Simulation summary

r²SCAN+rVV10 run on ScAlSe3 (space group Pnma) finished: static permittivity that screens a point charge = 10.4
r²SCAN+rVV10 run on wurtzite AlAs (space group P63mc) finished: static permittivity that screens a point charge = 10.2
r²SCAN+rVV10 run on thallium indium diselenide (space group I-42d) finished: static permittivity that screens a point charge = 19.3
r²SCAN+rVV10 run on Bi3SbTe6 (space group P21/m) finished: static permittivity that screens a point charge = 55.1
r2SCAN meta-GGA run on MgHg2CdGe2Si2P8 (space group P1) finished: static permittivity that screens a point charge = 13.6
r²SCAN+rVV10 run on MgCdGe2P4 (space group I-4) finished: static permittivity that screens a point charge = 11.7
r2SCAN meta-GGA run on ordered Sn0.025Ge0.625Si0.35 (space group P-4) finished: static permittivity that screens a point charge = 14.5
r2SCAN meta-GGA run on CaMgS2 (space group Pmma) finished: static permittivity that screens a point charge = 14.3